DFT results

## O vacancy close to the Si(001)/Si4O5N2 interface, distance to interface 2 = 1.3 Å, in a-Si4O5N2, Si coordination number 2
HISS results
remark: one site in one model; shallow levels aren't counted
charge state stable for all Fermi levels in the Si band gap: 0.00 e

## O dangling bond (backed by one Si) with added H near the interface of SiO2 on Si(001) (model 3), within non-crystalline SiO2, 5.4 Å from interface no. 1
HSE results
remark: one site in one model; shallow levels aren't counted; a lower structure may be missing
charge state stable for all Fermi levels in the Si band gap: 0.00 e

## O vacancy complexed with added fluorine near the interface of a HfO2 film with its Si(001) substrate, 0.3 Å into the amorphous HfO2 from interface 1, the upper (001) face of Si against HfO2
r²SCAN results
remark: one site in one model; shallow levels aren't counted
charge state stable for all Fermi levels in the Si band gap: 1 e